With DD-RSH-CAM, we obtain for Be2SbN3 (Cmc21) a calculated E$_g$^dir of 3.673 eV.
With DFT-PBEsol, we obtain for In2VCl5Br (I4mm) a ΔH$_f$ of -1.0 eV/atom.
Calculations on GaMnNO (Pca2$_1$) with mBJ (remark: not the ground state) yield an effective mass of electrons of 0.28 m_0.
With DFT-PBEsol, we obtain for Al$_3$In$_4$P$_5$As$_2$ (R3m) (+1% strain applied along the [11-20] axis) a cell volume per atom of 24 Å³ per atom.
With r²SCAN+D3(BJ), we obtain for C8H6F3NO (P-1) (at 3 GPa) (remark: without LO-TO splitting) a highest optical phonon frequency at Γ of 3461 cm^-1.
With DFT-PBEsol, we obtain for AgPt$_2$PdO$_6$ (Cmmm) a reflectivity at 589 nm of 39.55 %, an optical constant n at 589 nm of 3.554, a k (589 nm) of 1.667, an optical constant n at 193 nm of 1.512 and a k (193 nm) of 1.433.
Calculations on MnCoPd2Ni2 (P2/m) (+0.75% uniaxial strain along [010]) with HISS (remark: doubtful: the cell isn't fully relaxed) yield a cell volume per atom of 14 Å³ per atom.
With MACE-MPA-0 (machine-learned potential), we obtain for Fe5Co2Pt (R3m) a ΔH$_f$ of 0.0 eV/atom.
With PBEsol+SOC, we obtain for Re2SSeTe2 (R3m, No. 160) an average DOS within approximately ±0.2 eV of the Fermi level of 0.967 states/eV per atom and a maximum atom-resolved spin moment of 0.027 μB.
Calculations on Sr$_2$SbI (R-3m) with DFT-PBEsol yield a ΔH$_f$ of -1.4 eV/atom.
With r²SCAN+D3(BJ), we obtain for MoW$_2$Se$_6$ (P-6m2) (P = 2 GPa) an effective mass of electrons of 0.54 m_0.
Calculations on PbSi$_8$C (R3m) with PET-MAD-S 1.6 (machine-learned potential) yield a C$_{44}$ of 36.75 GPa, a Voigt-Reuss-Hill Poisson ratio ν$_{VRH}$ of 0.297, a polycrystalline longitudinal sound velocity of 5.958 km s⁻¹, a polycrystalline transverse sound velocity of 3.201 km s⁻¹ and a θ$_D$ from elastic constants of 393.9 K.
With PET-MAD-S 1.6 (machine-learned potential), we obtain for Hf$_3$ScC$_2$Te$_2$ (P-3m1) (ordering with P-3m1 symmetry, 17% of pairs unlike) a ΔH$_f$ of -1.0 eV/atom.
Calculations on LaPd3B (Pm-3m) (on the lattice of YbPd3B) with DFT (r2SCAN) yield a calculated band-gap energy of 0.0 eV.
Calculations on Fe6GaAl (P4/mmm) with DFT-PBEsol yield a bulk modulus B of 184 GPa.
With DFT-PBEsol, we obtain for GaCu$_2$Sr$_2$Ge$_3$ (Amm2) a θ$_D$ from elastic constants of 309.6 K.